Computed values

Compound & Symmetry & System & Method & Remark & Result \\
\hline
the gas-phase dissociative electron attachment e⁻ + SiF(NCO) → SiF + NCO⁻ & - & - & r2SCAN-D4//ωB97X-D3(BJ) & not checked against measurements & thermodynamic threshold (T = 0 K) 1.48 eV \\
gas-phase formation of BBr$_{2}$CH$_{3}$ and Al(CH$_{3}$)$_{2}$Br from BBr$_{3}$ and Al(CH$_{3}$)$_{3}$ via ligand exchange & - & - & PBE0-D3(BJ)//ωB97X-D3(BJ) & not checked against measurements & activation enthalpy at 298 K relative to the separated reactants on the singlet surface -4.5 kJ mol⁻¹ \\
Cu & Fm$\bar{3}$m, no. 225 & Cr substituting for Cu at the unstable stacking fault for 1/2[1$\bar{1}$0] slip on (110) & RPBE on r2SCAN geometries & not checked against measurements & segregation energy at the site closest to the fault plane (negative = bound) 0.066 eV; E$_{seg}$ at the most stable site near the fault, negative for binding -0.036 eV \\
clean Si(001)-2×1 & - & band of the Si-Si stretch of SiH2 bonded to two Si (mixed with the motion of the slab's own bonds; Si-Si stretch of SiH2 bonded to Si; one mode per cell) at the reacting site after the step Si2H6(g) → Si2H5* + H* (at the two atoms of one dimer (bare Si and bare Si)), 2.4 nm² cell & PBEsol & not checked against measurements; the product may have lower forms; rough, from few k-points & in-plane IR intensity per cell (x + y) 32 km/mol \\